Cu (space group Fm-3m, cubic), point defect Rh_Cu / PBEsol + defect scattering theory / residual resistivity in the dilute limit: 3.58 μΩ cm per at.%
InGaZnO4 in a low-density amorphous state at 5.24 g/cm³, O atom (bonded to 3 In and 1 Zn; 3.80 Å from the defect) at an O vacancy holding one H (charge +1; as H on metal; the missing O was bonded to 2 In and 1 Zn; nearest metals In at 2.0 Å, In at 2.1 Å, Zn at 2.2 Å, Zn at 3.1 Å and Ga at 3.2 Å) / HSE06 on r2SCAN geometries (remark: such values missed their lab check; a learned potential made the glass) / quadrupole coupling C_Q of ¹⁷O: 4.28 MHz
gas-phase ion-pair formation e⁻ + GeH(OMe)2 → Ge(OMe)2⁺ (rearranged) + H⁻ + e⁻ / CCSD(T)//ωB97X-D3(BJ) (remark: not checked against measurements) / thermochemical threshold energy at 0 K: 9.36 eV
a-Si3N4 with 4.3 NH2/nm² and 4.3 NH/nm², reaction [C2H3O2]* + Ru(EtCp)2 → EtCp* + [C2H3O2]Ru(EtCp) (Ru(EtCp)2 = bis(ethylcyclopentadienyl)ruthenium) at a full inhibitor layer of acetic acid (bound by AcOH + NH2* → C2H3O2* + NH3; 4.3 per nm²), 1.16 nm² supercell, gas pressure 10 Pa / transition-state theory on r2SCAN+rVV10 (remark: not checked against measurements; from a constrained structure, not a true saddle; its edge-sharing tetrahedra may be unusually reactive; one patch of a glass that a learned potential made; the final products' energy is unknown; the slab has a lower form; with estimated vibrations) / log10 of the net rate per site in s⁻¹, ignoring competing reactions (150 °C): -62.3 / log10 of the net rate per site in s⁻¹, ignoring competing reactions (250 °C): -50.7 / log10 of the net rate per site in s⁻¹, ignoring competing reactions (350 °C): -42.7